First-principles data

When Sr2TaN3 (space group C2/c) is calculated with DFT-HSE06, the theoretical smallest direct band-gap energy Eg,dir is 3.58 eV, the density ρ is 6.20 g cm⁻³ and the energy above the convex hull of competing phases is 12 meV per atom. We ran DFT-HSE06 on KNa2VO4 (space group I-42m) and found that its theoretical smallest direct band-gap energy Eg,dir is 5.55 eV.